First-principles data

SrNb3O6 in R32 by GGA-PBEsol => formation energy per atom -2.75 eV atom⁻¹